First-principles data

Formula & Space group & Case & Method & Remark & Energy change ΔE on forming the pair from isolated defects [eV] \\
\hline
orthorhombic Ca$_{2}$Sc$_{2}$AlZn$_{7}$ & Cmm2 & dopants close together & r²SCAN+rVV10 & doubtful & 0.005 \\
triclinic ordered Y$_{2}$Ru$_{3}$Si$_{0.5}$Ge$_{4.5}$ & P1 & distant dopant pair & r²SCAN & doubtful: the reference from which the result counts may be unsound & 0.098 \\
monoclinic Mg$_{2}$Zn$_{6}$S$_{2}$Te$_{5}$I & Cm & distant dopant pair & GGA-PBEsol & doubtful & -0.568 \\
orthorhombic Hf$_{10}$MoGe$_{5}$ & Amm2 & distant dopant pair & r²SCAN & doubtful & 0.392 \\
Pd6Bi5AsSb2 & P1 & far pair & r²SCAN & doubtful: it includes the strain energy of another functional's geometry & -0.201 \\
La3Zn8GaIn3 & P1 & close pair & r²SCAN & doubtful: the reference from which the result counts may be unsound & 0.056 \\
monoclinic Nb$_{8}$ReN$_{9}$ & Cm & dopants close together & HSE06 & doubtful: it includes the strain energy of another functional's geometry & 1.014 \\
triclinic NaGa$_{5}$S$_{9}$ & P1 & dopants close together & MS0 & doubtful: it includes the strain energy of another functional's geometry & 0.637 \\
triclinic Pt$_{3}$BSi$_{8}$P$_{6}$ & P1 & middle impurity pair & HSE06 & doubtful: it includes the strain energy of another functional's geometry & 0.140 \\
monoclinic Sn$_{3}$Bi$_{12}$S$_{19}$Cl$_{2}$ & Cm & dopants close together & MACE-MPA-0 (machine-learned potential) & doubtful: it includes the strain energy of another functional's geometry & -0.057 \\
monoclinic Ag$_{9}$Ga$_{2}$Sn$_{16}$ & Cm & dopants close together & optPBE-vdW & doubtful: it includes the strain energy of another functional's geometry & -0.108 \\
monoclinic ordered In$_{3}$Se$_{3.5}$S$_{0.5}$ & C2/m & dopants close together & LDA & doubtful: it includes the strain energy of another functional's geometry & -0.020 \\
orthorhombic Ti$_{8}$Al$_{7}$Ge & Immm & dopants close together & SOGGA & doubtful: it includes the strain energy of another functional's geometry & 0.052 \\
rhombohedral Ga$_{4}$Al$_{4}$ON$_{7}$ & R3m & middle impurity pair & PET-OMat-S (machine-learned potential) & - & 1.816 \\
trigonal Hg$_{3}$Zn$_{5}$FeSe$_{9}$ & P3 & distant dopant pair & MS-PBEl & doubtful: it includes the strain energy of another functional's geometry & 0.073 \\
BGe5N8 & P1 & close pair & PET-OMat-S (machine-learned potential) & - & 0.841 \\